Simulation summary

## monoclinic Li₃UF₆ in C2/m, No. 12
r2SCAN+U results
D_calc: 5.79 g/cc
E_hull (compound itself excluded from the hull): 40 meV per atom

## trigonal TiNb₂ in P3̄m1, No. 164
r2SCAN+rVV10 results
D_calc: 7.34 g/cc
E_hull (compound itself excluded from the hull): 32 meV per atom
atomisation energy per atom: 6.12 eV/atom
N(EF): 1.33 per eV per atom

## tetragonal Na₂Ag₄PbBr₄Cl₄ in I4/mmm, No. 139
r2SCAN+rVV10 results
D_calc: 5.16 g/cc
E_hull (compound itself excluded from the hull): 49 meV per atom
atomisation energy per atom: 3.00 eV/atom

## orthorhombic RbZnP in Cmce, No. 64
r2SCAN+rVV10 results
D_calc: 3.70 g/cc
atomisation energy per atom: 2.55 eV/atom